Si(110):H (one H per top Si atom) plus 4.8 nm⁻² of extra H, recoil ejection of H from the surface, outward normal impulse on an outermost hydrogen atom bound to 1 surface silicon atom, 1.25 nm² simulation cell at 0 K; r²SCAN; pre-recoil H–Si bond distance between the kicked species and the surface 1.49 Å; pre-kick Bader charge of the kicked H -0.63 e